Computed values

1. indium arsenide/InAs0.75Sb0.25 heterojunction grown on In0.75Al0.25As(001): HSE06+SOC (remark: a layer has next to no gap) ΔEc (InAs0.75Sb0.25 relative to InAs) 0.0568 eV, ΔEv (InAs relative to InAs0.75Sb0.25) -0.323 eV, theoretical energy gap of InAs 0.316 eV, theoretical energy gap of InAs0.75Sb0.25 0.0496 eV
2. InAs0.75P0.25/indium phosphide heterojunction grown on GaP0.25Sb0.75(110): HSE06+SOC ΔEc (InP relative to InAs0.75P0.25) 0.252 eV, ΔEv (InAs0.75P0.25 relative to InP) 0.412 eV, theoretical energy gap of InAs0.75P0.25 0.589 eV, theoretical energy gap of InP 1.25 eV
3. BaSn0.75Ti0.25O3/potassium tantalate heterojunction grown on KNb0.75Sb0.25O3(001): a dielectric-dependent hybrid+SOC (remark: this method failed a lab check: barrier for electrons) ΔEc (KTaO3 relative to BaSn0.75Ti0.25O3) -0.596 eV
4. Mg0.125Zn0.875O/zinc oxide heterojunction grown on GaN(0001): HSE06+SOC ΔEc (ZnO relative to Mg0.125Zn0.875O) -0.162 eV, theoretical energy gap of Mg0.125Zn0.875O 2.73 eV, theoretical energy gap of ZnO 2.46 eV
5. Zn0.5Cd0.5Se/Cd0.375Mg0.625S0.625Se0.375 heterojunction grown on InP(001): HSE06+SOC ΔEc (Cd0.375Mg0.625S0.625Se0.375 relative to Zn0.5Cd0.5Se) 0.448 eV, ΔEv (Zn0.5Cd0.5Se relative to Cd0.375Mg0.625S0.625Se0.375) 0.747 eV, theoretical energy gap of Zn0.5Cd0.5Se 1.75 eV, theoretical energy gap of Cd0.375Mg0.625S0.625Se0.375 2.95 eV
6. Zn0.1875Cd0.8125Se/Hg0.125Cd0.8125Mg0.0625S0.4375Se0.5625 heterojunction grown on InP(001): HSE06+SOC ΔEc (Hg0.125Cd0.8125Mg0.0625S0.4375Se0.5625 relative to Zn0.1875Cd0.8125Se) -0.143 eV, ΔEv (Zn0.1875Cd0.8125Se relative to Hg0.125Cd0.8125Mg0.0625S0.4375Se0.5625) 0.133 eV, theoretical energy gap of Zn0.1875Cd0.8125Se 1.46 eV, theoretical energy gap of Hg0.125Cd0.8125Mg0.0625S0.4375Se0.5625 1.45 eV
7. In0.3125Al0.1875Ga0.5As0.625P0.375/In0.625Ga0.375As on InP(001): HSE06+SOC ΔEc (In0.625Ga0.375As relative to In0.3125Al0.1875Ga0.5As0.625P0.375) -0.527 eV, ΔEv (In0.3125Al0.1875Ga0.5As0.625P0.375 relative to In0.625Ga0.375As) -0.156 eV, theoretical energy gap of In0.3125Al0.1875Ga0.5As0.625P0.375 1.22 eV, theoretical energy gap of In0.625Ga0.375As 0.536 eV
8. In0.125Al0.875As0.5Sb0.5/GaAs0.0625Sb0.9375 heterojunction grown on GaSb(001): HSE06+SOC ΔEc (GaAs0.0625Sb0.9375 relative to In0.125Al0.875As0.5Sb0.5) -0.327 eV, ΔEv (In0.125Al0.875As0.5Sb0.5 relative to GaAs0.0625Sb0.9375) -0.566 eV, theoretical energy gap of In0.125Al0.875As0.5Sb0.5 1.39 eV, theoretical energy gap of GaAs0.0625Sb0.9375 0.500 eV
9. AlAs0.75Sb0.25/GaAs0.3125P0.375Sb0.3125 on AlAs0.75Sb0.25(001): HSE06+SOC ΔEc (GaAs0.3125P0.375Sb0.3125 relative to AlAs0.75Sb0.25) -0.0296 eV, ΔEv (AlAs0.75Sb0.25 relative to GaAs0.3125P0.375Sb0.3125) -0.468 eV, theoretical energy gap of AlAs0.75Sb0.25 1.62 eV, theoretical energy gap of GaAs0.3125P0.375Sb0.3125 1.12 eV
10. Si0.9375Ge0.0625/silicon heterojunction grown on Si(001): HSE06+SOC ΔEc (Si relative to Si0.9375Ge0.0625) -0.0164 eV, ΔEv (Si0.9375Ge0.0625 relative to Si) 0.0662 eV, theoretical energy gap of Si0.9375Ge0.0625 1.07 eV, theoretical energy gap of Si 1.12 eV
11. β-In0.25Ga1.75O3/β-Al0.5In0.5GaO3 heterojunction grown on β-Al0.5In0.5GaO3(010): a dielectric-dependent hybrid+SOC ΔEc (β-Al0.5In0.5GaO3 relative to β-In0.25Ga1.75O3) 0.171 eV, theoretical energy gap of β-In0.25Ga1.75O3 4.71 eV, theoretical energy gap of β-Al0.5In0.5GaO3 4.68 eV
12. In0.1875Al0.3125Ga0.5As/In0.25Ga0.75As heterojunction grown on GaAs(001): HSE06+SOC ΔEc (In0.25Ga0.75As relative to In0.1875Al0.3125Ga0.5As) -0.393 eV, ΔEv (In0.1875Al0.3125Ga0.5As relative to In0.25Ga0.75As) -0.207 eV, theoretical energy gap of In0.1875Al0.3125Ga0.5As 1.55 eV, theoretical energy gap of In0.25Ga0.75As 0.950 eV
13. gallium arsenide/In0.3125Al0.6875P heterojunction grown on GaAs(110): HSE06+SOC ΔEc (In0.3125Al0.6875P relative to GaAs) 0.0504 eV, ΔEv (GaAs relative to In0.3125Al0.6875P) 0.817 eV, theoretical energy gap of GaAs 1.30 eV, theoretical energy gap of In0.3125Al0.6875P 2.17 eV
14. β-Al0.75Ga1.25O3/β-Al0.5Ga1.5O3 heterojunction grown on β-Ga2O3(−201): a dielectric-dependent hybrid+SOC ΔEc (β-Al0.5Ga1.5O3 relative to β-Al0.75Ga1.25O3) -0.236 eV, theoretical energy gap of β-Al0.75Ga1.25O3 5.73 eV, theoretical energy gap of β-Al0.5Ga1.5O3 5.41 eV
15. aluminum antimonide/In0.5Al0.5As0.5625Sb0.4375 heterojunction grown on GaSb(110): HSE06+SOC ΔEc (In0.5Al0.5As0.5625Sb0.4375 relative to AlSb) -0.598 eV, ΔEv (AlSb relative to In0.5Al0.5As0.5625Sb0.4375) 0.119 eV, theoretical energy gap of AlSb 1.43 eV, theoretical energy gap of In0.5Al0.5As0.5625Sb0.4375 0.954 eV
16. gallium antimonide/In0.3125Ga0.6875As0.625Sb0.375 heterojunction grown on GaSb(001): HSE06+SOC ΔEc (In0.3125Ga0.6875As0.625Sb0.375 relative to GaSb) -0.587 eV, ΔEv (GaSb relative to In0.3125Ga0.6875As0.625Sb0.375) 0.171 eV, theoretical energy gap of GaSb 0.589 eV, theoretical energy gap of In0.3125Ga0.6875As0.625Sb0.375 0.174 eV